Simulation summary

| Compound | Space group | Case | Theory | Remark | Result |
|---|---|---|---|---|---|
| CuIn5 | I4/mcm | Fe substituting for Cu, 1 in 4 | DFT-r2SCAN | doubtful | ΔE_sub 0.33 eV |
| Sc8C3O | R-3m | neutral O vacancy, 48-atom cell | DFT-PBEsol | - | density of states within about 0.4 eV of the Fermi energy 0.767 states/eV per atom |
| tetragonal ordered Si₀.₅Sn₀.₅ | P4₃22 | - | MS1 | - | computed lowest direct bandgap 0.325 eV |
| tetragonal TaPd | P4/mmm | - | SevenNet-0 (machine-learned potential) | - | elastic tensor component C11 181.9 GPa; elastic tensor component C12 190.0 GPa; elastic tensor component C13 201.2 GPa; elastic tensor component C33 309.6 GPa; elastic tensor component C44 69.56 GPa |
| Nb2Co3Zn2 | R-3m | (0001) surface, 6.3 Å film | DFT-r2SCAN | - | magnetic moment per atom 0.10 μ_B/atom |
| hexagonal Ba₃FeN₃ | P6₃/m | - | DFT-HSE06 | - | density of states within about 0.4 eV of the Fermi energy 0.097 states/eV per atom; maximum site-projected spin moment 1.834 μB |
| monoclinic Ba₂Mg₆In(100) slab | C2/m | 15.9 Å film | r²SCAN+D3(BJ) | - | workfunction 2.63 eV |
| monoclinic Ba₄SbBr₅ | C2/m | - | mBEEF | - | harmonic average of the effective mass of holes over crystal directions 1.866 m₀ |
| monoclinic ordered In₀.₆Ga₀.₄P₀.₈Sb₀.₂(010) slab | Cm | 6.2 Å film | HISS | - | computed lowest direct bandgap 1.444 eV |
| orthorhombic W₃VS₆Se₂ | Imm2 | neutral selenium-on-tungsten antisite (next to 6 S), 24-atom cell | DFT (LDA) | - | density of states within about 0.4 eV of the Fermi energy 0.260 states/eV per atom |
| Y2InSn2 | P4/mbm | (100) surface, 15.4 Å film | PET-OMat-S (machine-learned potential) | - | surface energy per unit area 0.70 J/m2 |
| monoclinic PbTi₃O₇ | P2₁/m | vanadium substituting for titanium (site 3 of 3), 1 in 12 | RS-DDH | - | computed largest spacing between adjacent energy levels near the Fermi level 3.267 eV; computed energy gap between occupied and unoccupied states 3.267 eV; total spin magnetic moment of the cell 1 μB |